Simulation summary

monoclinic CuAgAl2O4 [P2/m]
functional: PBEsol
energy of mixing ΔE_mix (reference states: CuAlO2 and AgAlO2, both in space group R-3m): 14.78 meV atom⁻¹